Task: estimate the r²SCAN result for NbGe2 on top of AlGaAs2 (001).
Answer: interfacial energy γ 1.16 J/m2

Q: What does r²SCAN give for Ir2P on top of ZnO (10-10)?
A: The interfacial energy γ is 1.12 J/m2.